Computed values

When AlAuSr2 (space group Amm2) is calculated with PBEsol, the transverse speed of sound in a polycrystal is 1.447 km/s and the elastic Debye temperature is 155.0 K.

We ran PBEsol on CaMnAs (space group P4/nmm) (at 4.5 GPa) and found that its transverse speed of sound in a polycrystal is 3.208 km/s and its elastic Debye temperature is 409.8 K.

When AlNi3 (Pm-3m) is measured, the Debye temperature is 438 K (from elastic constants, Leibfried method). When AlNi3 (space group Cmmm) is calculated with PBEsol, the transverse speed of sound in a polycrystal is 3.152 km/s and the elastic Debye temperature is 473.8 K.

We ran MACE-MPA-0 (machine-learned potential) on Rb2K2Ag2AsP (space group P1) (P1 order with 67% unlike pairs) and found that its transverse speed of sound in a polycrystal is 1.573 km/s and its elastic Debye temperature is 166.3 K.